First-principles data

1. anatase titanium(IV) oxide, Co_Ti, charge -1, spin 2, about Cs symmetry, nucleus: Co with 6 O at 1.88 to 2.09 Å, part of the defect and with the most spin: DFT-HSE06 (remark: not checked against measurements) e²Qq/h (⁵⁹Co) 211 MHz, quadrupolar asymmetry parameter ηQ 0.03
2. GaAs (gallium monoarsenide), Co_i, charge +1, spin 1, about Td symmetry, nucleus: Co with 4 Ga at 2.57 Å and 6 As at 2.83 Å, part of the defect and with the most spin: DD-PBE0 on HSE06 geometries (remark: not checked against measurements) e²Qq/h (⁵⁹Co) 0.00 MHz